{"compound": "single gas-phase pair of neutral Al and Ag atoms", "system": "lowest-lying state found, measured from the free-atom dissociation limit", "method": "scalar-relativistic MP2", "remark": "not checked against measurements", "interaction potential at an internuclear distance of 0.5 Å [eV]": 1157.6, "interaction potential at an internuclear distance of 0.6 Å [eV]": 660.3, "interaction potential at an internuclear distance of 0.7 Å [eV]": 402.8, "interaction potential at an internuclear distance of 0.8 Å [eV]": 256.0, "interaction potential at an internuclear distance of 0.9 Å [eV]": 162.1, "interaction potential at an internuclear distance of 1 Å [eV]": 101.0}
{"compound": "gas-phase reaction of AlCl3 with (CH3)2NNH2 to form Al(CH3N(CH3)NH)Cl2 by proton transfer and HCl elimination", "method": "r2SCAN-D4//ωB97X-D3(BJ)", "reaction enthalpy ΔHr (298 K) [kJ mol⁻¹]": 28.6}
{"compound": "monoclinic HfO2", "space_group": "P21/c", "system": "vacancy of Hf, charge -1, spin 1/2, about C1 symmetry, nucleus: O with 3 Hf at 2.06 to 2.09 Å, 2.89 Å from the atom with the most spin", "method": "hybrid DFT (HSE06)", "remark": "the state is in doubt", "isotropic hyperfine interaction with the oxygen-17 nucleus [MHz]": -3.64, "¹⁷O anisotropic HFCC A_aniso (A∥ = A_iso + 2A_aniso) [MHz]": -2.50, "¹⁷O quadrupolar coupling constant CQ [MHz]": 0.73, "asymmetry of the EFG tensor": 0.70, "∫(ρ↑ − ρ↓) dV over the atom's Voronoi cell [electrons]": 0.013, "s-orbital spin population in the atom's PAW sphere [electrons]": 0.001}
{"compound": "aqueous-phase attack of the OH⁻ ion that cleaves the Si–N bond of Si(NH2)F2-NHSiH3 (a cluster representing silicon nitride)", "system": "explicit solvation by 3 further H2O, 1 mol dm⁻³ etchant, by an associative mechanism", "method": "LC-ωPBE-D3(BJ)/SMD//B3LYP-D4", "remark": "this method missed its lab check; the change with temperature is unreliable; ωB97M-V's Si-N barriers are far below those from measured etch rates", "log10(k_Eyring/s⁻¹) per bond at 80 °C with 1 mol/L etchant": 3.8}
{"compound": "a-In-Ga-O (cation ratio In:Ga = 1:5)", "system": "Ga atom (bonded to 5 O at 1.85 to 2.27 Å), quenched sample no. 1, free of defects", "method": "DFT (r2SCAN)", "remark": "such values missed their lab check; a learned potential made the glass", "⁷¹Ga quadrupole coupling constant (C_Q) [MHz]": 13.7, "asymmetry ηQ of the quadrupole coupling tensor": 0.54}
{"compound": "gaseous FeCp(CO)2⁻", "system": "anion of: dicarbonyl(cyclopentadienyl)iron", "method": "ωB97M-V//ωB97X-D3(BJ)", "ground state multiplicity M": 1}
{"compound": "Ta2O5 (amorphous)", "system": "reaction Ta-O + HF → Ta-F + H-O of one molecule with one Ta-O bond, one site chosen for a low-lying TS, d(Ta–O) = 2.06 Å, ∠Ta–O–Ta = 139°, 5 O on the attacked Ta, 2 Ta on the leaving O", "method": "r2SCAN+rVV10", "remark": "barely checked against measurements; a learned potential made the glass; probably about 0.2 eV too low, to judge by coupled cluster on molecules; the search is unsure in glasses with a metal; the attacked bond doesn't fully break", "ETS (vs. free gas + empty glass) [eV]": -0.42}
{"compound": "interstitial H in amorphous InGaZnO4 (cooled at 270 K/ps)", "system": "168-atom sample no. 7, Fermi level at the conduction band minimum, against ½H2", "method": "HSE06 (relaxed in HSE06)", "remark": "a learned potential made the glass; the activation energy is too high, to judge by measurements", "formation energy of the most stable site plus percolation barrier for migration, charge +1 [eV]": 0.35}